{"formula": "α-Al₂O₃(0001) (hydroxylated, bridging OH: 15.3 nm⁻²)", "case": "band of the bend of OH bonded to two Al (one mode per cell) at the reacting site before the step O-MoF5* + H2O → O-MoF4(OH)* + HF (earlier: MoF6 binds at O-H and loses F as HF), 1.4 nm² cell", "xc": "r2SCAN+rVV10", "remark": "such values missed their lab check in r2SCAN+rVV10; less sure, as it couples to atoms that were held", "vibrational frequency in the harmonic approximation [cm^-1]": 896}